* perovskite SrTiO3, (001) film clamped to the lattice of SrNbO3, space group Ima2, pseudocubic axes a ≤ b: r²SCAN+rVV10 (remark: not checked against measurements; the cell is polar, so this may be a frozen ferroelectric's response; omits the quantum motion that keeps real SrTiO3 non-polar) ionic polarization from formal charges 30.6 μC/cm²
* gaseous (bis(trimethylsilyl)amido)diethylindium (InEt2(hmds)), C atom (bonded to 2 H, C and In; one of 2 alike), molecule in isolation: r²SCAN ΔSCF on r²SCAN+rVV10 geometries (remark: its lab check passed, but lacked some of these elements) core-level C 1s binding energy (from the vacuum level, calibrated to one measured line) 289.45 eV, core-level C 1s binding-energy shift (relative to C bonded to 4 H in gaseous CH4) -1.39 eV, initial-state part of the C 1s shift (relative to C bonded to 4 H in gaseous CH4) 0.42 eV, final-state (screening) part of the C 1s shift (relative to C bonded to 4 H in gaseous CH4) -1.81 eV
* reaction Ir(hfac)* + O* → Ir* + CF3C(O)2CHC(CF3)O* on Ir(111), hfac: hexafluoroacetylacetonate: r²SCAN+rVV10//rev-vdW-DF2 (remark: this method puts whole depositions too far uphill) reaction energy (each species adsorbed separately) 0.44 eV
* interstitial O at the asymmetric 52.2° grain boundary (3 -4 0)/(2 -11 10) (Σ75) in bcc Mo, site ranked 11 of 142 from the most stable by a learned potential, 0.67 solute atoms per nm²: r²SCAN + Landauer transport (remark: this method missed its lab check on pure metals' clean boundaries) specific resistance added to the clean boundary's 0.063 fΩ m², specific resistance 1.01 fΩ m², mean electron reflection probability (incident from the (3 -4 0) grain) 54.6 %, mean electron reflection probability (incident from the (2 -11 10) grain) 53.9 %, Landauer conductance per area 0.5386 ×10¹⁵ S/m²
* a-InGaZnO4 (cooling rate 270 K/ps), O atom (bonded to 2 Ga and 1 Zn at 1.83 to 2.03 Å), defect-free, melt-quenched sample 8: LAK on r²SCAN geometries (remark: such values missed their lab check; a learned potential made the glass) quadrupole coupling C_Q of ¹⁷O 4.01 MHz
* gaseous SnCl2I⁺, singlet, cation of: dichloroiodotin: ωB97X-D3(BJ) Sn-Cl distance (center to ligand) 2.228 Å, Sn-I distance 2.528 Å, Cl-Sn-Cl angle 114 degrees, Cl-Sn-I angle 123 degrees
* OH-terminated amorphous HfO2 (6.7 OH nm⁻²), reaction OH* + triazole → C2H2N3* + H2O (triazole = 1,2,4-triazole), supercell area 1.19 nm², p_gas = 10 Pa: transition-state theory on HSE06-D3(BJ)//r²SCAN+rVV10 (remark: not checked against measurements; one patch of a glass that a learned potential made) Arrhenius activation energy of desorption of the gaseous product (250 °C) 0.56 eV, log10 of the rate constant of desorption of the gaseous product in s⁻¹ (250 °C) 11.8
* fcc Cu(111) / Al2Mo-terminated R-3c Al5Mo(0001) junction, stacking from bottom to top, 4:1 coincidence cell, strain ≤ 1.6%, close-packed rows rotated by 28° from one crystal to the next: PBEsol + Landauer transport (remark: the same calculation in r2SCAN missed its lab check on sharp joins of pure metals; an idealized interface; may not be converged) specific resistance 7.46 fΩ m², mean electron reflection probability (incident from the lower Cu) 90.3 %, mean electron reflection probability (incident from the upper Al5Mo) 71.3 %, Landauer conductance per area 0.1083 ×10¹⁵ S/m²
* AlMe2Cl adsorbed on a free monolayer of MoSe2, associative (non-dissociative) adsorption at 0.66 nm⁻²: rev-vdW-DF2//r²SCAN+rVV10 (remark: not checked against measurements) adsorption energy (against half a free [AlMe2Cl]2 molecule) 0.11 eV
* gaseous TiF4(py)⁺, doublet, in loosely held pieces, cation of: tetrafluoro(pyridine)titanium: ωB97X-D3(BJ) shortest Ti-F distance 1.728 Å, Ti-N distance 3.671 Å
* amorphous In-Ga-Zn oxide (In:Ga:Zn = 4:2:3), O atom (bonded to 2 In and 1 Ga; 3.80 Å from the defect) at an O vacancy (charge 0; the missing O was bonded to 3 In and 1 Zn; nearest metals In at 1.7 Å, In at 2.1 Å, Zn at 2.4 Å, In at 2.7 Å and Zn at 3.1 Å): LAK on r²SCAN geometries (remark: such values missed their lab check; a learned potential made the glass; it may ionize in a larger cell) quadrupole coupling C_Q of ¹⁷O 4.77 MHz
* elementary step AlH3I* + * → AlH3* + I* on Al3Ta(110) with Al termination: harmonic transition-state theory on RPBE//rev-vdW-DF2 log10 of the forward rate constant in s⁻¹ (200 °C) 11.6, log10 of the forward rate constant in s⁻¹ (300 °C) 11.9, log10 of the forward rate constant in s⁻¹ (400 °C) 12.0, log10 of the backward rate constant in s⁻¹ (300 °C, per site at unit coverages) 10.3
* Pt(111)/a-Al2O3/Pt(111), Al atom (bonded to 3 O at 1.74 to 1.78 Å and 1 Pt at 2.45 Å; 2.1 Å into the amorphous Al2O3 from the electrode's outer plane) in a stack: LAK ΔSCF on r²SCAN geometries (remark: atoms' shifts narrowly missed their lab check; one small model of the interface; the oxide's binding energies are probably too high) core-level Al 2p binding energy (from the Fermi level, calibrated to one measured line) 72.91 eV
* Ti(NH)F4 adsorbate on the N/Ti-terminated TiN(100) facet: RPBE//rev-vdW-DF2 (remark: the same calculation in rev-vdW-DF2 missed its lab check) formation energy (against Ti(s), HF(g), NH3(g) and H2(g)) -7.34 eV
* a-SiO2 (4.1 OH/nm²) bearing O-MoO2Br* from O-H* + MoO2Br2 → O-MoO2Br* + HBr, reaction MoO2Br* + H2 → MoHO2* + HBr, supercell area 1.45 nm², p_gas = 10 Pa: transition-state theory on r²SCAN+rVV10 (remark: not checked against measurements; no saddle was found; one patch of a glass that a learned potential made; the reference surface relaxed to a lower form; the slab has a lower form) log10 of the reaction probability per collision (250 °C) -13.8
* an isolated pair of neutral Ag and Pt atoms, lowest electronic state found, head-on collision, by centre-of-mass energy: scalar-relativistic MP2 (remark: not checked against measurements) distance of closest approach (at 300 eV) 0.985 Å